First-principles data

zinc blende SiGe, Vac_Si, an ordered alloy, charge -2, spin 1, about C3v symmetry, nucleus: Ge with 3 Si at 2.41 to 2.44 Å, with the most spin, mean of 3 alike
functional: PBEsol on HSE06 geometries
remark: the ground state is unsure
spin-up minus spin-down electron count in the atom's Voronoi cell: 0.216 electrons

a-InGaZnO4 (cooling rate 3 K/ps), O atom (bonded to 1 In, 1 Ga and 1 Zn; 2.49 Å from the defect) at an O vacancy holding two H (charge +2; as one H on metal and a hydroxyl; the missing O was bonded to 2 In and 1 Zn; nearest metals In at 2.1 Å, Zn at 2.1 Å, In at 2.2 Å, Ga at 2.9 Å and Zn at 3.4 Å)
functional: HSE06 on r2SCAN geometries
remark: such values missed their lab check; a learned potential made the glass
¹⁷O C_Q: 5.24 MHz